Relaxed structures from a DFT study of an Al vacancy near the interface of Si3N4 on the polar faces of Al0.25Ga0.75N

They can include metastable forms and reference structures, such as a clean host or a free molecule. Learned potentials proposed many of the starting structures, and made any amorphous part.

A periodic cell (Al19Ga55H21N146Si50, charge +3), relaxed in r2SCAN:
291
Lattice="11.4786 0 0 -0.4415 11.4701 0 -0.3003 -0.2072 23.7841" pbc="T T T"
H 7.258 10.326 0.016
N 10.192 1.193 0.477
N 0.039 6.633 0.544
N 9.171 4.405 0.678
N 7.01 1.983 0.829
N 3.844 2.707 0.832
N 6.097 5.029 0.775
N 2.126 8.878 0.847
N 10.56 9.667 0.825
N 4.31 11.073 0.777
N 0.753 3.516 0.86
N 8.307 7.36 0.938
N 5.243 8.041 0.906
N 1.649 0.393 0.97
N 3.102 5.817 1.041
N 7.464 10.421 1.002
Ga 8.764 2.501 1.225
Al 0.398 1.638 1.283
Ga 10.93 4.902 1.329
Ga 10.137 7.849 1.335
Al 9.243 10.958 1.289
Ga 6.536 0.272 1.413
Ga 3.381 0.88 1.411
Ga 5.701 3.196 1.383
Ga 2.613 4.085 1.391
Ga 1.764 7.048 1.385
Al 0.837 10.161 1.4
Ga 7.84 5.561 1.453
Al 4.79 6.274 1.451
Ga 6.987 8.633 1.519
Ga 3.902 9.326 1.484
N 9.231 10.926 3.227
N 0.36 1.713 3.258
N 8.82 2.544 3.294
N 10.975 4.834 3.274
N 10.111 7.81 3.322
N 0.857 10.052 3.322
N 6.532 0.213 3.375
N 3.5 0.942 3.374
N 5.67 3.324 3.359
N 2.586 4.033 3.423
N 7.86 5.532 3.402
N 4.843 6.323 3.383
N 1.7 7.081 3.419
N 6.945 8.614 3.438
N 3.883 9.307 3.421
Ga 0.808 3.501 3.549
Ga 1.708 0.409 3.868
Ga 10.086 1.223 3.912
Ga 7.017 2.021 3.908
Al 3.055 5.827 3.874
Ga 10.544 9.629 3.919
Ga 7.451 10.431 3.946
Ga 3.933 2.722 3.96
Ga 9.259 4.309 3.981
Al 6.11 5.052 3.974
Ga -0.059 6.55 4.021
Ga 8.319 7.352 3.97
Al 5.218 8.082 3.999
Al 2.127 8.831 3.993
Ga 4.353 11.129 4.021
N 3.009 5.831 5.826
N 1.726 0.424 5.863
N 10.116 1.228 5.875
N 7.069 1.998 5.895
N 3.938 2.722 5.911
N 6.15 5.047 5.864
N 8.297 7.403 5.906
N 5.18 8.142 5.881
N 2.129 8.781 5.9
N 10.535 9.62 5.88
N 7.417 10.471 5.903
N 9.475 4.474 6.022
N 4.376 11.126 5.978
N -0.181 6.345 6.053
Al 6.562 0.234 6.528
Ga 8.845 2.535 6.543
Ga 5.751 3.261 6.544
Ga 7.893 5.633 6.533
Ga 4.83 6.358 6.522
Al 1.7 7.016 6.52
Ga 6.949 8.677 6.512
Al 3.877 9.357 6.526
Ga 3.479 0.941 6.579
Ga 2.92 4.132 6.607
N 10.894 4.905 6.562
Ga 10.041 7.863 6.565
Ga 0.832 10.067 6.562
Ga 9.179 10.868 6.551
Ga 0.329 1.376 6.658
N 10.901 4.881 8.109
N 6.531 0.236 8.424
N 8.757 2.526 8.45
N 7.788 5.593 8.44
N 1.709 7.095 8.377
N 6.922 8.652 8.445
N 3.904 9.336 8.405
N 3.417 1.006 8.519
N 0.407 1.706 8.506
N 5.618 3.297 8.482
N 2.606 4.016 8.454
N 4.807 6.326 8.467
N 10.071 7.952 8.479
N 0.833 10.201 8.514
N 9.203 10.935 8.485
Ga 0.81 3.551 9.025
Ga 9.152 4.349 8.982
Ga -0.073 6.656 8.985
Ga 8.282 7.396 9.044
Al 5.206 8.109 9.046
Ga 10.046 1.242 9.144
Ga 6.968 2.008 9.107
Al 3.905 2.739 9.131
Al 6.084 5.046 9.072
Ga 3.012 5.852 9.123
Ga 2.148 8.869 9.131
Ga 7.411 10.427 9.106
Ga 4.314 11.133 9.08
Al 1.738 0.442 9.198
Ga 10.545 9.721 9.224
N 9.207 4.33 10.892
N 6.119 5.006 10.948
N -0.031 6.638 10.896
N 8.328 7.398 10.93
N 5.198 8.096 10.918
N 3.894 2.771 11.003
N 0.799 3.525 11.01
N 2.959 5.849 11.035
N 7.423 10.426 11.05
N 4.255 11.059 11.006
N 1.672 0.46 11.083
N 10.063 1.302 11.054
N 7.035 1.997 11.055
N 2.168 8.813 11.076
N 10.548 9.766 11.214
Ga 10.96 4.879 11.522
Ga 6.456 0.183 11.608
Al 0.352 1.735 11.622
Al 8.783 2.598 11.571
Ga 7.855 5.633 11.584
Ga 4.781 6.285 11.579
Ga 10.086 7.906 11.607
Ga 6.968 8.612 11.583
Al 3.919 9.277 11.63
Ga 3.46 0.97 11.734
Ga 5.663 3.237 11.66
Al 1.655 7.078 11.673
Ga 2.595 4.065 11.78
Ga 9.117 11.033 11.799
Ga 0.934 10.12 11.898
H 0.275 1.616 13.199
H 3.633 1.112 13.294
N 6.091 0.032 13.429
N 8.942 2.958 13.367
N 10.797 5.2 13.434
N 8.074 5.773 13.485
N 4.996 6.117 13.46
N 1.385 7.158 13.532
N 9.989 7.816 13.488
N 6.972 8.285 13.453
N 2.939 4.277 13.646
N 4.051 8.703 13.557
N 5.572 3.149 13.727
N 9.029 0.001 13.795
N 1.565 9.837 13.807
H 6.543 3.41 13.947
H -0.018 4.533 13.871
Si 9.147 4.573 13.935
Si 8.39 7.42 14.01
H 4.25 9.633 13.965
Si -0.216 6.844 14.12
Si 5.481 7.626 14.056
Si 4.543 4.662 14.219
H 0.442 2.67 14.299
Si 2.376 8.346 14.319
H 9.327 10.982 14.364
Si 5.626 1.359 14.48
Si 6.961 11.19 14.49
Si 8.846 1.738 14.562
N 0.545 3.411 15.004
Si 2.168 3.906 15.125
Si 0.891 10.614 15.107
N 7.276 1.396 15.151
N 1.522 0.817 15.368
N 10.663 10.657 15.522
N 9.201 4.327 15.598
N 3.371 2.748 15.705
N 8.461 7.858 15.71
N 4.663 0.478 15.773
N 10.099 1.847 15.758
N 5.684 7.66 15.76
N 6.588 10.181 15.786
N 4.704 4.843 15.945
N -0.387 6.791 15.864
Si 10.615 3.468 16.034
N 2.801 8.052 16.002
Si -0.102 0.816 16.134
Si 3.02 1.187 16.142
H 9.018 5.111 16.211
N 1.95 5.262 16.245
Si 7.034 8.592 16.298
Si 9.802 7.586 16.75
N 1.277 10.028 16.741
Si 4.538 3.351 16.846
Si 4.364 7.934 16.753
Si 5.266 10.867 16.782
H 6.436 2.086 16.943
Si 0.499 5.755 17.007
Si 3.439 5.4 17.058
Si -0.376 10.201 17.144
Si 2.501 9.175 17.45
N 4.238 9.582 17.384
N 11.071 4.215 17.476
N 5.699 2.377 17.591
H 6.803 6.047 17.701
N 2.594 1.357 17.792
N 10.296 8.918 17.791
N -0.15 0.32 17.855
N 9.396 6.435 17.942
N 6.855 0.122 18.032
N 4.048 6.708 17.956
N 7.082 8.768 18.009
N 3.491 4.01 18.061
H 2.034 0.619 18.192
N 0.603 6.749 18.444
H 8.747 2.145 18.499
Si 7.926 5.995 18.651
Si 7.374 10.361 18.736
Si 2.665 2.738 18.796
Si 10.062 3.889 18.915
Si 5.925 1.277 19.011
N 9.639 2.208 18.986
N 8.355 4.432 19.204
Si 10.564 6.514 19.224
N 2.105 8.855 19.189
Si 10.356 0.684 19.264
N 8.978 10.671 19.364
Si 10.111 9.297 19.495
Si 6.499 8.125 19.57
Si 4.27 6.284 19.677
N 4.982 -0.058 19.817
N 1.289 3.03 19.832
Si 1.606 7.273 19.788
N 10.928 4.984 19.947
N 3.788 2.315 20.006
N 5.422 4.911 20.035
N 2.56 5.863 20.137
N 7.496 6.865 20.109
N 4.891 7.927 20.128
N 6.392 2.48 20.24
N 9.901 7.772 20.176
N 6.641 9.753 20.176
Si 7.103 4.049 20.287
N 2.14 0.319 20.372
Si 1.714 10.064 20.435
Si 1.129 4.661 20.467
N -0.029 9.888 20.457
Si 3.773 0.744 20.649
Si 4.889 3.376 20.613
Si 4.783 9.733 20.653
Si 1.125 1.597 20.904
N 10.983 0.941 20.996
H -0.392 10.696 20.976
Si 8.69 7.384 21.321
N 0.707 7.378 21.425
H 0.163 8.242 21.377
N 3.137 9.873 21.535
Si 7.262 10.089 21.77
N 8.362 0.286 22.008
N 7.345 4.322 22.038
N 0.782 4.833 22.2
N 9.545 6.035 22.229
N 8.21 8.748 22.2
H 7.547 0.848 22.278
N 4.073 0.936 22.338
Si 9.8 1.258 22.332
N 4.509 3.652 22.282
N 5.535 10.141 22.271
N 1.658 2.286 22.413
N 10.108 3.038 22.393
H 5.47 6.156 22.413
Si -0.165 6.248 22.476
Si 8.953 4.412 22.67
Si 5.769 4.76 22.786
Si 4.051 10.817 22.797
Si 3.429 2.409 22.88
Si 0.367 3.349 22.889
H 1.896 8.635 23.608
H 10.193 9.418 23.583
H 7.96 7.302 23.706
H 4.969 7.893 23.668

A periodic cell (Al19Ga55H21N146Si50, charge +3), relaxed in r2SCAN:
291
Lattice="11.4786 0 0 -0.4415 11.4701 0 -0.3003 -0.2072 23.7841" pbc="T T T"
H 7.237 10.35 0.022
N 10.185 1.209 0.48
N 0.037 6.646 0.521
N 9.162 4.407 0.662
N 6.98 1.992 0.821
N 3.821 2.722 0.838
N 0.744 3.523 0.822
N 6.081 5.034 0.769
N 2.113 8.906 0.848
N 10.553 9.688 0.819
N 4.295 11.085 0.784
N 8.293 7.374 0.917
N 5.229 8.049 0.911
N 1.623 0.429 0.983
N 3.087 5.809 1.025
N 7.453 10.434 1.007
Ga 8.741 2.502 1.21
Al 0.386 1.693 1.341
Ga 10.944 4.887 1.311
Ga 10.13 7.862 1.299
Al 9.236 10.976 1.292
Ga 6.52 0.284 1.42
Ga 3.356 0.901 1.426
Ga 5.67 3.203 1.387
Ga 2.556 4.086 1.447
Ga 7.83 5.571 1.423
Al 4.766 6.276 1.446
Ga 1.769 7.061 1.361
Al 0.826 10.195 1.409
Ga 6.975 8.642 1.519
Ga 3.89 9.338 1.49
N 10.956 4.859 3.211
N 9.22 10.937 3.229
N 0.339 1.784 3.283
N 8.787 2.531 3.265
N 10.096 7.837 3.287
N 0.846 10.088 3.334
N 6.516 0.216 3.383
N 3.478 0.965 3.389
N 5.639 3.331 3.367
N 2.539 4.054 3.424
N 7.837 5.543 3.371
N 4.831 6.332 3.382
N 1.707 7.114 3.394
N 6.939 8.62 3.441
N 3.878 9.323 3.429
Ga 1.667 0.467 3.885
Ga 10.083 1.239 3.913
Ga 6.989 2.03 3.895
Ga 0.742 3.571 3.9
Ga 9.249 4.306 3.876
Al 3.04 5.832 3.873
Ga -0.061 6.566 3.926
Ga 8.319 7.352 3.937
Ga 10.536 9.642 3.904
Ga 7.445 10.439 3.944
Ga 3.878 2.762 3.975
Al 6.096 5.059 3.957
Al 5.208 8.086 3.997
Al 2.115 8.858 3.985
Ga 4.329 11.151 4.017
N 3.013 5.843 5.835
N 1.647 0.523 5.893
N 10.091 1.21 5.888
N 7.015 2.005 5.897
N 3.83 2.788 5.94
N 0.523 3.783 5.916
N 9.538 4.39 5.88
N 6.168 5.042 5.857
N -0.114 6.273 5.922
N 8.324 7.367 5.893
N 5.182 8.135 5.886
N 2.112 8.821 5.902
N 10.533 9.59 5.876
N 7.416 10.46 5.911
N 4.348 11.145 5.984
N 10.957 4.792 6.412
Al 6.547 0.229 6.501
Ga 3.43 0.978 6.545
Ga 0.322 1.799 6.542
Ga 8.815 2.513 6.475
Ga 5.654 3.275 6.503
Ga 2.501 4.108 6.5
Ga 7.945 5.578 6.46
Ga 4.797 6.325 6.489
Al 1.707 7.03 6.455
Ga 10.089 7.802 6.497
Ga 6.963 8.656 6.484
Al 3.873 9.364 6.498
Ga 0.806 10.159 6.522
Ga 9.204 10.885 6.522
N 6.537 0.212 8.413
N 8.776 2.498 8.421
N 7.821 5.568 8.399
N 1.726 7.074 8.351
N 10.089 7.906 8.443
N 6.946 8.623 8.435
N 3.923 9.329 8.393
N 3.415 1.003 8.52
N 0.407 1.707 8.519
N 5.64 3.289 8.47
N 2.599 4.013 8.474
N 4.812 6.318 8.458
N 0.835 10.175 8.505
N 9.207 10.921 8.481
Al 6.066 5.042 9.04
Ga 8.297 7.375 9.027
Al 5.221 8.094 9.022
Ga 10.081 1.221 9.135
Ga 6.949 1.968 9.084
Al 3.942 2.737 9.093
Ga 8.89 4.225 9.117
Ga 3.033 5.817 9.111
Ga 0.039 6.919 9.119
Ga 2.187 8.892 9.109
Ga 7.42 10.406 9.085
Ga 4.313 11.133 9.059
Al 1.734 0.407 9.164
Ga 10.546 9.74 9.205
Ga 1.11 3.26 9.318
N 9.22 4.304 10.938
N 6.145 4.995 10.927
N -0.008 6.624 10.948
N 8.346 7.377 10.919
N 5.211 8.083 10.904
N 7.049 1.983 11.041
N 3.908 2.763 10.986
N 2.974 5.829 11.039
N 7.429 10.409 11.04
N 4.263 11.046 10.994
N 1.676 0.436 11.071
N 10.07 1.278 11.059
N 2.182 8.792 11.063
N 0.835 3.46 11.184
N 10.557 9.745 11.204
Ga 10.983 4.852 11.547
Ga 6.461 0.164 11.602
Al 8.79 2.546 11.605
Ga 7.843 5.643 11.621
Ga 4.801 6.277 11.57
Ga 10.075 7.912 11.636
Ga 6.975 8.6 11.572
Al 3.935 9.265 11.619
Ga 3.469 0.954 11.716
Al 0.342 1.639 11.709
Ga 5.677 3.223 11.651
Al 1.704 7.064 11.708
Ga 2.658 4.057 11.838
Ga 9.115 11.009 11.801
Ga 0.951 10.099 11.898
H 3.612 1.106 13.274
H 0.219 1.431 13.269
N 6.105 0.035 13.426
N 8.958 2.947 13.382
N 10.806 5.193 13.441
N 6.988 8.277 13.443
N 8.086 5.766 13.502
N 5.029 6.111 13.451
N 1.399 7.151 13.546
N 9.999 7.81 13.502
N 4.063 8.696 13.549
N 5.593 3.144 13.722
N 2.974 4.293 13.674
N 9.04 -0.013 13.798
N 1.573 9.828 13.804
H 6.567 3.397 13.936
H -0.009 4.523 13.885
Si 9.159 4.563 13.951
Si 8.398 7.42 14.028
H 4.262 9.627 13.956
Si -0.203 6.838 14.135
Si 5.495 7.625 14.055
Si 4.579 4.664 14.235
H 0.471 2.636 14.321
Si 2.391 8.345 14.331
H 9.341 10.97 14.368
Si 5.643 1.355 14.49
Si 6.97 11.181 14.492
Si 8.864 1.724 14.578
N 0.563 3.406 14.991
Si 2.187 3.903 15.14
Si 0.901 10.608 15.108
N 7.292 1.387 15.155
N 1.538 0.81 15.371
N 10.675 10.65 15.524
N 9.217 4.317 15.608
N 3.389 2.742 15.704
N 8.469 7.857 15.718
N 4.676 0.473 15.77
N 10.122 1.84 15.76
N 5.694 7.659 15.756
N 6.595 10.176 15.787
N -0.379 6.785 15.869
Si 10.636 3.459 16.04
N 4.727 4.841 15.954
N 2.814 8.047 16.002
Si -0.086 0.804 16.147
Si 3.035 1.182 16.145
H 9.04 5.097 16.229
N 1.962 5.261 16.247
Si 7.041 8.59 16.31
N 1.287 10.015 16.737
Si 9.81 7.581 16.76
Si 4.376 7.932 16.756
Si 5.278 10.866 16.791
Si 4.552 3.348 16.853
H 6.455 2.086 16.957
Si 0.511 5.75 17.017
Si 3.452 5.398 17.065
Si -0.364 10.191 17.149
N 4.246 9.58 17.381
N -0.388 4.209 17.474
Si 2.511 9.171 17.46
N 5.708 2.371 17.594
H 6.815 6.042 17.692
N 2.602 1.354 17.788
N 10.301 8.913 17.792
N -0.137 0.31 17.86
N 9.403 6.425 17.941
N 6.855 0.12 18.037
N 4.061 6.708 17.956
N 7.083 8.768 18.015
N 3.497 4.005 18.055
H 2.053 0.613 18.198
N 0.609 6.751 18.441
H 8.735 2.142 18.534
Si 7.93 5.988 18.652
Si 7.375 10.36 18.746
Si 2.675 2.732 18.797
Si 10.066 3.884 18.916
Si 5.918 1.274 19.024
N 9.651 2.204 18.971
N 8.359 4.425 19.201
Si 10.57 6.511 19.229
N 2.111 8.853 19.189
Si 10.363 0.681 19.273
N 8.982 10.669 19.36
Si 10.113 9.295 19.5
Si 6.501 8.123 19.58
Si 4.277 6.28 19.684
N 4.983 -0.067 19.821
N 1.299 3.026 19.822
Si 1.611 7.271 19.792
N 10.937 4.979 19.936
N 3.814 2.301 19.984
N 5.424 4.903 20.025
N 2.567 5.86 20.127
N 7.499 6.859 20.104
N 4.893 7.925 20.133
N 6.402 2.475 20.243
N 9.899 7.77 20.172
N 6.643 9.751 20.183
Si 7.107 4.047 20.291
N 2.144 0.318 20.362
Si 1.718 10.064 20.438
Si 1.135 4.655 20.464
N -0.026 9.886 20.455
Si 4.894 3.37 20.617
Si 3.775 0.74 20.655
Si 4.783 9.732 20.666
Si 1.129 1.593 20.902
N 10.988 0.935 20.994
H -0.387 10.698 20.972
Si 8.693 7.375 21.322
N 0.71 7.374 21.409
H 0.169 8.24 21.368
N 3.137 9.876 21.539
Si 7.263 10.087 21.78
N 8.367 0.281 22.01
N 7.339 4.328 22.033
N 0.783 4.832 22.183
N 9.547 6.028 22.212
N 8.209 8.741 22.194
H 7.552 0.843 22.28
N 4.07 0.943 22.34
Si 9.803 1.26 22.349
N 4.502 3.652 22.275
N 5.532 10.144 22.277
N 1.665 2.289 22.395
N 10.104 3.038 22.37
H 5.461 6.155 22.402
Si -0.162 6.246 22.474
Si 8.95 4.407 22.665
Si 5.758 4.761 22.786
Si 4.047 10.826 22.809
Si 3.417 2.415 22.892
Si 0.37 3.347 22.876
H 1.886 8.681 23.609
H 10.205 9.458 23.577
H 7.935 7.331 23.688
H 4.953 7.902 23.673

A periodic cell (Al19Ga55H21N146Si50, charge +4, net moment 1 μB), relaxed in r2SCAN:
291
Lattice="11.4786 0 0 -0.4415 11.4701 0 -0.3003 -0.2072 23.7841" pbc="T T T"
H 7.2 10.314 0.013
N 10.185 1.201 0.456
N 0.044 6.667 0.5
N 9.164 4.405 0.664
N 6.98 1.984 0.8
N 3.823 2.721 0.838
N 0.741 3.525 0.824
N 6.084 5.028 0.772
N 2.119 8.913 0.834
N 10.559 9.688 0.802
N 4.294 11.088 0.776
N 8.291 7.362 0.926
N 5.228 8.043 0.906
N 1.624 0.427 0.958
N 3.088 5.8 0.985
N 7.444 10.42 0.989
Ga 8.741 2.485 1.206
Al 0.381 1.68 1.333
Ga 10.954 4.921 1.303
Ga 10.128 7.876 1.318
Al 9.23 10.956 1.28
Ga 6.523 0.276 1.424
Ga 3.352 0.897 1.435
Ga 5.676 3.193 1.396
Ga 2.562 4.09 1.449
Ga 7.829 5.566 1.439
Al 4.76 6.273 1.448
Ga 1.785 7.07 1.369
Al 0.828 10.194 1.415
Ga 6.971 8.632 1.531
Ga 3.894 9.338 1.494
N 8.794 2.504 3.246
N 10.971 4.929 3.183
N 9.206 10.907 3.2
N 0.324 1.761 3.27
N 10.092 7.849 3.268
N 0.849 10.088 3.328
N 6.519 0.21 3.375
N 3.477 0.962 3.388
N 5.644 3.323 3.365
N 2.53 4.052 3.446
N 7.842 5.526 3.398
N 4.826 6.324 3.376
N 1.74 7.131 3.356
N 6.938 8.601 3.442
N 3.893 9.33 3.419
Ga 0.715 3.581 3.805
Ga 9.275 4.297 3.788
Ga 1.668 0.456 3.905
Ga 10.07 1.177 3.919
Ga 6.993 2.015 3.903
Al 3.027 5.844 3.885
Ga 8.34 7.353 3.947
Ga 10.537 9.637 3.925
Ga 7.441 10.422 3.95
Ga 3.884 2.751 3.976
Al 6.084 5.051 3.96
Ga -0.032 6.637 4.008
Al 5.205 8.084 3.998
Al 2.131 8.868 3.998
Ga 4.333 11.149 4.03
N 11.232 3.417 5.629
N 10.018 3.701 5.614
N 2.995 5.855 5.839
N 1.665 0.503 5.888
N 10.043 1.029 5.881
N 7.014 1.965 5.891
N 3.904 2.749 5.933
N 6.09 5.035 5.86
N 0.016 6.681 5.895
N 8.339 7.373 5.895
N 5.18 8.137 5.887
N 2.18 8.877 5.901
N 10.53 9.618 5.876
N 7.386 10.435 5.909
N 4.354 11.152 5.987
Al 6.534 0.202 6.53
Ga 4.751 6.378 6.529
Al 1.692 7.115 6.497
Ga 10.157 7.826 6.534
Ga 6.946 8.672 6.509
Al 3.885 9.387 6.529
Ga 0.817 10.13 6.54
Ga 3.429 0.956 6.58
Ga 0.254 1.597 6.601
Ga 8.794 2.301 6.555
Ga 5.717 3.233 6.554
Ga 2.887 4.162 6.642
Ga 7.632 5.806 6.601
Ga 9.177 10.784 6.565
N 6.539 0.207 8.433
N 7.824 5.54 8.435
N 1.745 7.098 8.39
N 6.945 8.605 8.448
N 3.931 9.326 8.417
N 3.417 0.992 8.535
N 0.405 1.683 8.528
N 8.763 2.479 8.452
N 5.632 3.27 8.499
N 2.623 3.998 8.501
N 4.825 6.302 8.481
N 10.109 7.905 8.476
N 0.844 10.185 8.516
N 9.203 10.887 8.51
N 11.011 4.788 8.644
Ga 9.201 4.286 9.01
Ga -0.023 6.622 9.016
Ga 8.34 7.381 9.043
Al 5.221 8.089 9.046
Ga 10.081 1.197 9.146
Ga 6.98 1.975 9.11
Al 3.913 2.717 9.134
Ga 0.848 3.48 9.146
Al 6.088 5.011 9.084
Ga 3.011 5.839 9.132
Ga 2.159 8.863 9.117
Ga 7.421 10.395 9.102
Ga 4.312 11.123 9.075
Al 1.719 0.431 9.181
Ga 10.564 9.68 9.203
N 9.184 4.301 10.938
N 8.341 7.372 10.935
N 5.209 8.073 10.927
N 3.913 2.748 11.023
N 6.127 4.991 10.962
N -0.012 6.648 10.955
N 4.265 11.04 11.012
N 1.684 0.442 11.099
N 10.071 1.283 11.069
N 7.043 1.969 11.068
N 0.833 3.474 11.149
N 2.969 5.82 11.072
N 2.183 8.796 11.083
N 7.43 10.399 11.054
N 10.559 9.746 11.214
Ga 10.966 4.866 11.505
Ga 6.467 0.152 11.594
Al 8.789 2.567 11.586
Ga 5.683 3.215 11.643
Ga 7.865 5.615 11.589
Ga 4.792 6.269 11.573
Ga 10.101 7.897 11.609
Ga 6.981 8.59 11.575
Al 3.927 9.26 11.615
Ga 3.471 0.938 11.729
Al 0.354 1.687 11.677
Al 1.668 7.068 11.684
Ga 2.615 4.026 11.765
Ga 9.132 11.007 11.774
Ga 0.94 10.101 11.869
H 3.687 1.112 13.298
H 0.228 1.519 13.256
N 6.112 0.006 13.425
N 8.938 2.943 13.386
N 10.778 5.198 13.437
N 8.058 5.766 13.502
N 4.993 6.11 13.474
N 9.989 7.813 13.499
N 6.976 8.28 13.459
N 1.408 7.115 13.562
N 4.056 8.689 13.564
N 3.006 4.239 13.703
N 9.042 -0.014 13.799
N 5.603 3.137 13.756
H -0.034 4.528 13.849
N 1.564 9.806 13.809
H 6.587 3.376 13.943
Si 9.139 4.562 13.934
Si 8.393 7.412 14.012
H 4.254 9.626 13.956
Si -0.221 6.831 14.111
Si 5.486 7.633 14.058
H 0.453 2.675 14.294
Si 4.638 4.654 14.256
Si 2.384 8.333 14.324
H 9.343 10.965 14.355
Si 5.663 1.336 14.454
Si 6.981 11.167 14.48
Si 8.858 1.712 14.561
N 0.543 3.417 15.003
Si 0.896 10.604 15.093
N 7.289 1.371 15.155
Si 2.134 3.948 15.172
N 1.538 0.811 15.353
N 10.672 10.661 15.523
N 9.188 4.325 15.605
N 3.332 2.798 15.73
N 8.465 7.852 15.72
N 4.67 0.508 15.756
N 10.107 1.846 15.766
N 5.692 7.654 15.767
N 6.591 10.178 15.789
N -0.388 6.792 15.863
Si 10.602 3.47 16.032
N 4.749 4.849 15.973
N 2.811 8.048 16.014
Si -0.091 0.818 16.125
Si 3.035 1.181 16.108
H 9.021 5.127 16.196
N 1.962 5.292 16.255
Si 7.04 8.593 16.298
Si 9.81 7.591 16.745
N 1.285 10.032 16.734
Si 4.377 7.949 16.755
Si 5.278 10.883 16.772
H 6.45 2.086 16.941
Si 4.576 3.373 16.867
Si 0.491 5.764 16.994
Si 3.459 5.422 17.066
Si -0.361 10.21 17.138
Si 2.514 9.188 17.437
N 4.245 9.601 17.372
N 11.078 4.225 17.466
N 5.71 2.376 17.588
H 6.814 6.068 17.713
N 2.603 1.372 17.759
N 10.306 8.926 17.791
N -0.126 0.326 17.858
N 6.849 0.136 18.028
N 3.494 4.015 18.047
N 9.416 6.463 17.97
N 4.064 6.722 17.965
N 7.095 8.784 18.009
H 1.943 0.678 18.091
N 0.612 6.754 18.424
H 8.758 2.143 18.476
Si 7.945 5.991 18.648
Si 7.371 10.384 18.73
Si 2.677 2.734 18.79
Si 10.072 3.886 18.908
Si 5.911 1.279 19.021
N 9.647 2.214 18.967
N 8.367 4.437 19.205
Si 10.603 6.489 19.229
N 2.112 8.864 19.174
Si 10.371 0.702 19.269
N 8.982 10.69 19.345
Si 10.109 9.343 19.464
Si 6.516 8.164 19.564
Si 4.296 6.291 19.685
Si 1.624 7.277 19.738
N 4.98 -0.068 19.815
N 1.311 3.031 19.819
N 10.946 4.972 19.938
N 3.838 2.302 19.953
N 5.442 4.915 20.013
N 2.573 5.881 20.134
N 7.569 6.926 20.096
N 4.923 7.925 20.135
N 6.408 2.474 20.238
N 9.89 7.778 20.178
N 6.653 9.778 20.178
N 2.141 0.323 20.341
Si 7.123 4.03 20.294
Si 1.729 10.072 20.422
Si 1.146 4.654 20.474
N -0.035 9.876 20.457
Si 3.775 0.747 20.644
Si 4.903 3.377 20.613
Si 4.787 9.748 20.663
Si 1.129 1.595 20.903
N 10.991 0.934 20.988
H -0.403 10.678 20.993
N 0.592 7.356 21.314
Si 8.684 7.381 21.394
H 0.178 8.288 21.365
N 3.131 9.871 21.529
Si 7.259 10.119 21.782
N 8.362 0.301 21.993
N 7.338 4.331 22.027
N 0.779 4.843 22.184
N 9.533 6.027 22.214
N 8.216 8.772 22.199
N 4.062 0.946 22.324
H 7.551 0.862 22.283
N 4.499 3.655 22.264
N 5.527 10.156 22.265
Si 9.803 1.263 22.358
N 1.667 2.299 22.386
N 10.106 3.044 22.361
H 5.465 6.15 22.399
Si -0.186 6.236 22.493
Si 8.942 4.394 22.678
Si 5.755 4.758 22.798
Si 4.042 10.834 22.813
Si 3.417 2.417 22.897
Si 0.371 3.352 22.884
H 1.904 8.707 23.598
H 10.225 9.458 23.561
H 7.914 7.294 23.7
H 4.952 7.893 23.668
